Computed values

amorphous HfO2 with 6.7 OH per 100 Å² of surface, tetrakis(dimethylamido)hafnium adsorbed on a full inhibitor layer of trimethoxy(phenyl)silane (bound by SiPh(OMe)3 + H* → SiC8H11O2* + CH4O; 2.5 per nm²), less one molecule per cell,, A = 1.19 nm² per cell / optB88-vdW//r2SCAN+rVV10 (remark: not checked against measurements; one patch of a glass that a learned potential made; the reference layer relaxed to a lower form) / molecular adsorption energy, E(surface + molecule) − E(surface) − E(molecule) -1.25 eV
amorphous In-Ga-Zn oxide (In:Ga:Zn = 1:3:6), O atom (bonded to 1 Ga and 3 Zn; 3.16 Å from the defect) at an O vacancy holding two H (charge +2; as one H on metal and a hydroxyl; the missing O was bonded to 1 Ga and 3 Zn; nearest metals Ga at 1.8 Å, Zn at 2.1 Å, Zn at 2.3 Å, Zn at 2.8 Å and Zn at 3.3 Å) / HSE06 on r2SCAN geometries (remark: such values missed their lab check; a learned potential made the glass; the structure isn't a minimum in HSE06) / ¹⁷O quadrupole coupling constant (C_Q) 3.78 MHz